Computed values

We ran HSE06 on r2SCAN geometries on an In atom (bonded to 5 O; to 6 O without the defect; 2.40 Å from the defect) at an O vacancy (charge 0; the missing O was bonded to 2 In and 2 Ga; nearest metals Ga at 1.5 Å, Ga at 1.7 Å, In at 2.3 Å, In at 2.4 Å and Ga at 3.4 Å) in a-In–Ga–Zn–O with cation ratio In:Ga:Zn = 4:1:1 (remark: such values missed their lab check, which had only other elements; a learned potential made the glass; the structure isn't a minimum in HSE06) and found that its ¹¹⁵In quadrupolar coupling constant C_Q is 263 MHz.
When an In atom (bonded to 5 O; to 6 O without the defect; 2.52 Å from the defect) at interstitial H (charge -1; as a hydroxyl; nearest metals Ga at 2.4 Å, In at 2.5 Å, In at 2.8 Å, In at 3.2 Å and Zn at 3.3 Å) in InGaZnO4 (amorphous, quench rate = 3 K/ps) is calculated with LAK on r2SCAN geometries (remark: such values missed their lab check, which had only other elements; a learned potential made the glass; it may ionize in a larger cell; metals trap two of the electrons, and in HSE06 such forms are almost never as stable as charge +1; includes a lasting rearrangement of the glass), the ¹¹⁵In quadrupolar coupling constant C_Q is -205 MHz.
When an In atom (neighbours O at 1.97, 2.04, 2.07 and 2.23 Å; nearest metal In at 3.16 Å; 2.47 Å from the defect) at an O vacancy (charge +2; the missing O was bonded to 2 In and 1 Zn; nearest metals In at 2.5 Å, In at 2.5 Å, Zn at 2.6 Å, Ga at 2.7 Å and Ga at 3.4 Å) in a-In–Ga–Zn–O with cation ratio In:Ga:Zn = 2:1:1 is calculated with HSE06 on r2SCAN geometries (remark: such values missed their lab check, which had only other elements; a learned potential made the glass), the ¹¹⁵In quadrupolar coupling constant C_Q is 492 MHz and the electric field gradient asymmetry parameter is 0.89.
When an In atom (bonded to 6 O; 3.58 Å from the defect) at interstitial H (charge -1; as H on metal; nearest metals In at 1.8 Å, Zn at 2.3 Å, Zn at 2.6 Å, Zn at 2.7 Å and In at 3.2 Å) in amorphous In-Zn mixed oxide with a molar In-to-Zn ratio of 1:1 is calculated with LAK on r2SCAN geometries (remark: such values missed their lab check, which had only other elements; a learned potential made the glass; usually not the lowest form at this charge), the ¹¹⁵In quadrupolar coupling constant C_Q is 118 MHz.